Computed values

Crystal; Symmetry; System; Method; Result
CdI2-type FeI₂; -; In_Fe defect, substituted fraction x = 1/8; rev-vdW-DF2; energy of substitution -0.94 eV
hexagonal Mg₆AlSn; P-6m2, no. 187; Ag_Mg defect (site 2 of 2), substituted fraction x = 1/18; GGA-PBE; "lattice constant a 6.219 Å; c-axis lattice parameter 5.129 Å; average bond length at the dopant site (12 nearest neighbors) 3.093 Å; atomic volume change ΔΩ/Ω0 -1.203 %"
monoclinic NbMoS₄; Cm, no. 8; free-standing 2D crystal, 1L nanosheet; PBE+D3(BJ); ΔEf -0.98 eV atom⁻¹
monoclinic ordered ScGa₀.₅Al₀.₅S₃; Cm, no. 8; -; PET-MAD-S 1.6 (machine-learned potential); "Voigt–Reuss–Hill shear modulus 25.15 GPa; isotropic Young's modulus in the Voigt–Reuss–Hill (VRH) scheme 63.40 GPa; frequency of the highest optical mode at Γ in the computed cell 450.9 cm-1"